Q: What does PBEsol (partly with r2SCAN force constants) + T-matrix and Boltzmann transport give for a silicon substitutional on germanium (Si_Ge) in rutile germania [P42/mnm, No. 136] (neutral, defect concentration 1 × 10²⁰ cm⁻³) (remark: the same calculation in r2SCAN missed its lab check)?
A: The ⟨τph-def⁻¹⟩ at 1.5 THz (mass difference only) is 0.068 ns⁻¹, the ⟨τph-def⁻¹⟩ at 2 THz (mass difference only) is 0.21 ns⁻¹, the ⟨τph-def⁻¹⟩ at 3 THz (mass difference only) is 1.1 ns⁻¹, the ⟨τph-def⁻¹⟩ at 4 THz (mass difference only) is 4.8 ns⁻¹, the ⟨τph-def⁻¹⟩ at 6 THz (mass difference only) is 28 ns⁻¹ and the ⟨τph-def⁻¹⟩ at 8 THz (mass difference only) is 36 ns⁻¹.

Q: What does r2SCAN + Kubo-Greenwood on PBEsol geometries give for silicon atoms randomly occupying titanium lattice sites in orthorhombic titanium disilicide [Fddd, No. 70] (c = 2.9/100 per lattice site, or 9% relative to Ti sites only, static ions, directional average) (remark: not checked against measurements)?
A: The residual resistivity ρ0 is 55.2 μΩ·cm and the ratio of residual resistivity ρ0 to defect content is 19 μΩ cm per % of sites.

Task: estimate the r2SCAN-D4//ωB97X-D3(BJ) result for the gas-phase dissociative ionization e⁻ + AlCl3(CO) → AlCl2(CO) + Cl⁺ + 2 e⁻ (remark: not checked against measurements).
Answer: thermochemical reaction threshold ΔE(0 K) 17.84 eV

Q: What does PBE0-D3(BJ) give for the gas-phase reaction Zr(MeCp)(OtBu)3 → Zr(MeCp)(OH)(OtBu)2 + Me2C=CH2 (remark: not checked against measurements)?
A: The reaction enthalpy at 298 K is 80.0 kJ/mol and the entropy change of the reaction at 298 K and 1 bar is 180 J/(mol K).

Q: What does ωB97M-V without VV10//ωB97X-D3(BJ) give for gaseous Si(allyl)(OMe)3 (name: (allyl)trimethoxysilane) (remark: not checked against measurements)?
A: The static isotropic electronic polarizability α_iso is 16.3 Å3.

Task: estimate the PBEsol on HSE06 geometries result for interstitial Fe in monoclinic HfO2 [P21/c] (charge -1, spin 1/2, about C1 symmetry).
Answer: total iron spin population 1.18 electrons, total hafnium spin population -0.19 electrons and total oxygen spin population 0.01 electrons

Task: estimate the r2SCAN+rVV10 result for the reaction Mo(CO)6 → MoC6O6(NH2)* (in which the surface's Si-N bond parts, with what it took from the surface in brackets) at a full inhibitor layer of trichloro(propyl)silane (bound by Si(nPr)Cl3 + H* → SiC3H7Cl2* + HCl; 2.6 per nm²) on amorphous Si3N4, surface groups: 4.3 NH2/nm² + 4.3 NH/nm² (supercell area of 1.16 nm²) (remark: an unconfirmed saddle; one patch of a glass that a learned potential made; the slab has a lower form).
Answer: atoms-in-molecules (AIM) charge of the reacting Si atom at the transition state 3.13 e, atoms-in-molecules (AIM) charge of the reacting N atom at the transition state -1.25 e, atoms-in-molecules (AIM) charge of the reacting C atom at the transition state 0.91 e and atoms-in-molecules (AIM) charge of the reacting O atom at the transition state -1.32 e

Task: estimate the a collision-limit estimate on PBE0-D3(BJ) result for the gas-phase reaction ReO3I → ReO3 + I (remark: not checked against measurements).
Answer: upper limit of log10 k∞ (k∞ in s⁻¹) at 200 °C -14.4, upper limit of log10 k∞ (k∞ in s⁻¹) at 300 °C -9.0 and upper limit of log10 k∞ (k∞ in s⁻¹) at 400 °C -5.2

Q: What does r2SCAN+rVV10 give for an N dangling bond bonded to three Ga, close to the interface of SiO2 on polar Al0.25Ga0.75N faces (0.9 Å into the Al0.25Ga0.75N from interface 2, the N face, (000-1), of Al0.25Ga0.75N against SiO2, total charge 0, reaction: N• + H2 → N-H + H) (remark: one path at one site in one model; not checked against measurements)?
A: The reaction energy, ΔE is -0.34 eV.

Q: What does DFT-HSE06 give for a substitutional cadmium atom (Cd_Si) in diamond cubic silicon [Fd-3m, No. 227] (charge 0, spin 1, about C3v symmetry, nucleus: Cd with 4 Si at 2.47 to 2.58 Å, part of the defect, 2.57 Å from the atom with the most spin) (remark: the ground state is unsure)?
A: The Voronoi spin population of the atom is 0.246 electrons, the net s-electron spin within the atom's projector augmented-wave sphere is -0.008 electrons, the p contribution to the site's PAW-sphere spin magnetisation is 0.140 electrons, the d contribution to the site's PAW-sphere spin magnetisation is 0.026 electrons and the atomic f spin population ρf (PAW sphere) is 0.002 electrons.

Task: estimate the RPBE//rev-vdW-DF2 result for the decomposition of surface-bound Zn(C2H5)Cl to surface-bound Zn(C2H5) and chlorine adatom on W(110) (remark: no saddle, as the path falls straight to the products; a reactant or product has no intact minimum).
Answer: highest energy on the proposed pathway, relative to the vapor-phase reactant -0.55 eV

Q: What does HSE06 ΔSCF on r2SCAN geometries give for S on O's site in HfZrO4 [Pc] (polar orthorhombic phase, Hf and Zr in alternate (001) planes, charge 0, on the O site with 2 Hf at 2.04 to 2.14 Å and 1 Zr at 2.17 Å, atom: Hf with 6 O at 2.06 to 2.24 Å and 1 S at 2.35 Å, 2.4 Å from the defect) (remark: such values missed their lab check, which had only other elements; the frozen core may make Hf's shifts 10 to 20% too large)?
A: The ΔBE(Hf 4f) vs. defect-free bulk is -0.41 eV.

Q: What does RPBE give for the symmetric Σ59 [11-2] (7-13) tilt grain boundary of fcc-Au (remark: not checked against measurements; a lower structure may exist)?
A: The work of separation per unit area is 0.99 J m-2.

Q: What does HSE06 + transition-state theory with r2SCAN prefactors give for an O vacancy with two H inside, in non-crystalline Ga2O3 (averaged over sites) (remark: a learned potential made the glass; not checked against measurements)?
A: The log₁₀ Γ (Γ in s⁻¹), minimum-barrier H hop between metal sites, charge 0, T = 100 °C is 1.2, the log₁₀ Γ (Γ in s⁻¹), minimum-barrier H hop between metal sites, charge 0, T = 250 °C is 4.6 and the log₁₀ Γ (Γ in s⁻¹), minimum-barrier H hop between metal sites, charge 0, T = 400 °C is 6.5.

Q: What does transition-state theory on rev-vdW-DF2//r2SCAN+rVV10 give for the reaction Hf(NMe2)4 → C8H23HfN4* + H* (by C-H scission; Hf(NMe2)4 = tetrakis(dimethylamido)hafnium) at a full inhibitor layer of 2,2,6,6-tetramethyl-3,5-heptanedione (enol) (bound by Hthd → C11H19O2* + ½ H2; 1.9 per nm²) on clean (0001) surface of ruthenium (10 Pa gas pressure, 1.57 nm² cell) (remark: not checked against measurements; a product has no bond to the surface, and might desorb; with estimated vibrations)?
A: The log10(k_−1/s⁻¹) for the reverse step at 250 °C is 9.0.

Q: What does rev-vdW-DF2 on r2SCAN+rVV10 geometries give for one Au atom on free-standing pristine monolayer h-BN (remark: not checked against measurements)?
A: The ΔE‡ for passage through the sheet, relative to the landing site is 7.88 eV.

Q: What does scalar-relativistic PBE0 give for a single gas-phase pair of neutral Ca and Cd atoms (lowest-energy state found, with respect to the isolated atoms) (remark: not checked against measurements)?
A: The interatomic potential energy U(r) at r = 0.6 Å is 980.0 eV, the interatomic potential energy U(r) at r = 0.7 Å is 566.7 eV, the interatomic potential energy U(r) at r = 0.8 Å is 338.9 eV, the interatomic potential energy U(r) at r = 0.9 Å is 212.8 eV, the interatomic potential energy U(r) at r = 1 Å is 139.2 eV and the interatomic potential energy U(r) at r = 1.1 Å is 93.65 eV.

Task: estimate the DFT-r2SCAN result for a Si dangling bond (backed by three Si) with added OH near the interface of HfO2 on Si(001) (0.7 Å into the Si from interface 2, the lower (001) face of Si against HfO2) (remark: one site in one model; the passivant also bonds to other atoms; this method missed its lab check).
Answer: d(O-H), q = 0 1.025 Å, harmonic O-H stretch wavenumber, charge state 0 2562 1/cm and harmonic vibrational frequency of the O-D stretch, charge 0 1865 1/cm

Q: What does rev-vdW-DF2 give for the decomposition of surface-bound CH3C(CH)OH to surface-bound CH3C(CH)O and hydrogen adatom on Ir(211) (remark: this method missed its lab check; the barrier may be too low, as DFT didn't follow the whole path)?
A: The activation energy from the adsorbed reactant is 0.52 eV.

Q: What does DFT-r2SCAN give for Al segregated at the Σ9 (114)[1-10] symmetric tilt grain boundary in fcc Rh (1 solute atom per 1.23 nm²) (remark: only its sign was checked against measurements; the host has moments that may be an artifact; the fracture surfaces are metastable)?
A: The Rice-Wang change in work of separation per solute atom, solute at its most stable site on either fracture surface (negative if embrittling) is -0.27 eV and the change in the Griffith work of interfacial separation due to the solute (most stable site on either fracture surface) is -0.04 J m-2.

Q: What does DFT-PBEsol give for wurtzite AlN doped with 16.7% Gd on the cation sites ((0001) film, -2% biaxial strain, one Al40Gd8N48 SQS) (remark: not checked against measurements)?
A: The piezoelectrically stiffened longitudinal sound velocity along the c axis is 8.43 km/s.

Task: estimate the scalar-relativistic r2SCAN result for a single gas-phase pair of neutral Re and Bi atoms (lowest-energy electronic solution found).
Answer: E(HOMO) at a distance of 1 Å -5.23 eV, E(HOMO) at a distance of 1.1 Å -5.32 eV, E(HOMO) at a distance of 1.2 Å -5.26 eV, E(HOMO) at a distance of 1.3 Å -5.14 eV, E(HOMO) at a distance of 1.4 Å -4.81 eV and E(HOMO) at a distance of 1.5 Å -4.55 eV

Task: estimate the binary-encounter-Bethe (BEB) theory on Hartree-Fock orbitals with an ωB97M-V threshold result for gaseous Ge(OH)4 (name: tetrahydroxygermane) (remark: not checked against measurements).
Answer: total electron-impact ionization cross section Q_ion(12 eV) 0.00756 Å², total electron-impact ionization cross section Q_ion(15 eV) 0.420 Å², total electron-impact ionization cross section Q_ion(20 eV) 2.03 Å², total electron-impact ionization cross section Q_ion(30 eV) 5.08 Å², total electron-impact ionization cross section Q_ion(50 eV) 8.09 Å² and total electron-impact ionization cross section Q_ion(70 eV) 9.17 Å²

Q: What does r2SCAN+rVV10//rev-vdW-DF2 give for the reaction HiPr-amd* → iPr-amd* + H* on Cu(111) (HiPr-amd: N,N'-diisopropylacetamidine, iPr-amd: N,N'-diisopropylacetamidinate) (remark: not checked against measurements)?
A: The ΔrE for separately adsorbed species is -0.04 eV.